Within r2SCAN, copper oxide (CuO) in No. 131 is found to have a magnetic moment of 0.00 μB/atom.

Within r²SCAN+rVV10, copper mercury ruthenium selenide (Cu<sub>2</sub>HgRuSe<sub>4</sub>) in No. 11 is found to have a density of 7.76 g/cm³, an energy above competing phases of 135 meV/atom, a cohesive energy of 3.50 eV/atom and a states at Fermi level of 0.35 per eV per atom.

Within r²SCAN+U, Fe<sub>3</sub>AsO<sub>6</sub> in No. 8 is found to have a largest atomic moment of 3.73 μB, a magnetisation of 0.00 T and a lead of parallel spins over the best other order of -203 meV per magnetic atom.

zinc molybdenum oxide (Zn<sub>2</sub>MoO<sub>5</sub>) in No. 33 was studied in r2SCAN, where its formation energy equals -1.86 eV/atom.

Within r²SCAN+rVV10, the (2 0 1) surface of iron germanide (Fe<sub>7</sub>Ge) in No. 12 is found to have a work function of 4.79 eV.

Within r2SCAN, magnesium silicide (MgSi<sub>5</sub>) in No. 157 is found to have a formation energy of 0.01 eV/atom.

the Th-Ni-Pt compound ThNi<sub>2</sub>Pt<sub>3</sub> in No. 191 was studied in r2SCAN, where its bulk modulus equals 208 GPa.

Within r2SCAN, neodymium manganese titanium oxide (Nd<sub>2</sub>MnTiO<sub>6</sub>) in No. 14 (remark: 4f moments left out) is found to have a largest atomic moment of 4.08 μB, a magnetisation of 0.00 T and a lead of parallel spins over the best other order of -8 meV per magnetic atom.

YPSe3 in Pnma was studied in r²SCAN+rVV10, where its volume equals 26.4 Å³/atom.

Within r²SCAN+rVV10, GaNbSbO5 in C2 is found to have a density of 6.13 g/cm³, an energy above competing phases of 49 meV/atom, a cohesive energy of 5.59 eV/atom and a states at Fermi level of 0.02 per eV per atom.

GaMo2O6 in P42/mnm was studied in r2SCAN, where its formation energy equals -2.07 eV/atom.

Within r²SCAN+rVV10, titanium telluride (Ti<sub>3</sub>Te<sub>7</sub>) in No. 11 is found to have a volume of 28.0 Å³/atom.

Within r2SCAN, the Ba-La-Ga compound BaLa<sub>5</sub>Ga<sub>3</sub> in No. 2 (remark: the magnetic order is undecided) is found to have a magnetic moment of 0.11 μB/atom.

Within HSE06, InGa7As8 in F-43m is found to have a volume of 23.6 Å³/atom.

Within r2SCAN, yttrium iodide (YI<sub>2</sub>) in No. 139 is found to have a density of 5.42 g/cm³, an energy above competing phases of 159 meV/atom, a cohesive energy of 3.53 eV/atom and a states at Fermi level of 0.36 per eV per atom.

hafnium titanium chromium germanide (HfTiCr<sub>2</sub>Ge<sub>2</sub>) in No. 189 (double counting: fixed, bands: pbesol, kelvin: 600) was studied in PBEsol+DMFT at 600 K with a fixed double counting, paramagnetic, where its paramagnet's gap by DMFT equals 0.0 eV, its mass enhancement by DMFT equals 3.10, its electronic heat capacity coefficient γ by DMFT, per formula unit equals 92.5 mJ/(mol K²), its lasting local moment by DMFT equals 1.84 μB and its instantaneous local moment by DMFT equals 2.69 μB.

Sr<sub>2</sub>AlGeRu<sub>2</sub>O<sub>10</sub> in No. 13 was studied in r2SCAN, where its shear modulus equals 46 GPa and its Young's modulus equals 124 GPa.

Within r²SCANh, potassium strontium nickel oxide (KSr<sub>2</sub>Ni<sub>2</sub>O<sub>6</sub>) in No. 15 is found to have a magnetic moment of 0.00 μB/atom.

Zn<sub>3</sub>Li<sub>2</sub>P<sub>2</sub>H<sub>2</sub> in No. 4 was studied in r2SCAN, where its magnetic moment equals 0.00 μB/atom.

Within r2SCAN, NbV2Ga in P42/mmc is found to have a density of 7.15 g/cm³, an energy above competing phases of 94 meV/atom, a cohesive energy of 4.85 eV/atom and a states at Fermi level of 0.64 per eV per atom.

The (2 1 0) surface of chromium phosphide (Cr<sub>2</sub>P) in No. 62 was studied in PBEsol, where its work function equals 4.66 eV.

SbSiTe2 in P-3m1 (no spin) was studied in r²SCAN+rVV10, where its volume equals 30.5 Å³/atom.

Within r²SCAN+DMFT at 600 K with J = 0.62 eV, barium molybdenum technetium oxide (Ba<sub>2</sub>MoTcO<sub>6</sub>) in No. 225 (j: 0.62, double counting: following, bands: r2scan, kelvin: 600) is found to have a magnetic ions' share of the states at the poorer edge of the gap by DMFT, taken as 0 if there is no gap or a wide band sets it of 0.00 %.

Within r2SCAN, V2NiCu in Pm is found to have a largest atomic moment of 0.76 μB, a magnetisation of 0.02 T and a size of the spin polarisation at Fermi level of 2 %.